Calculated properties

Calculations on Nb replacing Zr (NbZr) in Al6MoZr (space group P4/mmm) (1 in 4) with DFT (PBEsol) yield a density of states within about 0.4 eV of the Fermi level of 0.390 states/eV per atom.